Simulation summary

When Au2AgIn(100) surface (I-4m2) (slab thickness = 8.2 Å) is calculated with HSE (remark: doubtful: it includes the strain energy of another functional's geometry), the specific surface energy is 0.91 J m⁻².